DFT-HSE06 gives TiZrSn<sub>2</sub>As<sub>2</sub> (space group P4mm) a mean atomic volume of 20.5 A^3/atom. DFT-r2SCAN gives LaPtSbO6 (space group P312) a mean atomic volume of 14.0 A^3/atom. HSE12s predicts that CaPdAu (space group Imma) has a mean atomic volume of 20.3 A^3/atom. PET-OMAD-S (machine-learned potential) gives LaPtGe (space group Fdd2) a mean atomic volume of 22.4 A^3/atom. DFT-r2SCAN predicts that Ti<sub>5</sub>Ru<sub>3</sub> (space group P4/mmm) has a mean atomic volume of 14.9 A^3/atom. r²SCAN+SOC gives BaNiPF (space group P4/nmm) (-1.6% biaxial strain in the (001) plane) a mean atomic volume of 18.4 A^3/atom. r²SCAN+D3(BJ) predicts that cubic GaSb has a mean atomic volume of 28.4 A^3/atom. PET-OMAD-S (machine-learned potential) predicts that cubic CdO<sub>2</sub> (biaxial ε<sub>∥</sub> = -3.6%, (110) plane) has a mean atomic volume of 12.1 A^3/atom. DFT (LDA) predicts that ZrTiCu (space group I4mm) has a mean atomic volume of 16.3 A^3/atom. MACE-MPA-0 (machine-learned potential) gives Au<sub>5</sub>Al (space group Cmmm) a mean atomic volume of 17.5 A^3/atom. PET-OMAD-S (machine-learned potential) predicts that WV<sub>2</sub>Si<sub>6</sub> (space group C222) has a mean atomic volume of 12.7 A^3/atom. DFT-HSE06 predicts that ZrGaTl<sub>2</sub> (space group I4/mmm) has a mean atomic volume of 21.7 A^3/atom. DFT-HSE06 gives Pt<sub>3</sub>Ag<sub>2</sub>Cu (space group P-3m1) a mean atomic volume of 15.3 A^3/atom. rVV10 gives Ta<sub>2</sub>NbVS<sub>8</sub> (space group Pmm2) a mean atomic volume of 19.7 A^3/atom. DFT-HSE06 predicts that Cu<sub>2</sub>HgSnS<sub>2</sub>Te<sub>2</sub> (space group C2) has a mean atomic volume of 25.7 A^3/atom. PET-MAD-S 1.6 (machine-learned potential) predicts that CsTl2BiF6 (space group R3) has a mean atomic volume of 22.2 A^3/atom.